formula, space group, method, remark, mixing enthalpy with respect to Pm-3m AgZn and Pm-3m AgLi [meV/atom]
Ag4LiZn3, Im-3m, GGA-PBEsol, doubtful, -34.15